When PbS (Fm-3m) is measured, the smallest direct gap is 0.41 eV (rocksalt, 300 K). Within rVV10, rock-salt PbS is found to have a computed Eg^dir of 0.436 eV.